compound; symmetry; theory; G [GPa]; Young's modulus (Y) [GPa]
Li2TlAlO4; #121; r2SCAN; 41; 107
BiPd6Te3; #12; r2SCAN; 24; 67
LuZn3; #63; r2SCAN; 44; 112
TlCuBr2; #122; r²SCAN+rVV10; 10; 27
KSb(PO4)2; #12; r2SCAN; 28; 70
YGeSi; #63; r2SCAN; 53; 131
HoPt2Ge; #62; PBE; 48.2; 130
ScW3ReB5; #63; r2SCAN; 224; 543
GdGa; #63; r2SCAN; 41; 101
AgBiTe2; P21/m; r²SCAN+rVV10; 14.7; 37
Tl2CdGeTe4; #121; r²SCAN+rVV10; 13; 35
KAgO2; Cmcm; r²SCAN+rVV10; 17; 44